Computed values

[r²SCAN+rVV10 with HSE06 band edges] tellurantimony (diantimony tritelluride), rhenium at the antimony position (remark: an unsure finite-size correction; a lower state may be missing; a charge may not be stable; such peaks were too low in GaN; this method missed its lab check on levels): emission peak if radiative (hole capture at charge 0) = 0.20 eV
[r²SCAN with HSE06 band edges] Zn3MgSe4 (space group #215), phosphorus at the magnesium position, an ordered alloy (remark: such peaks were too low in GaN): emission peak if radiative (hole capture at charge 0) = 0.79 eV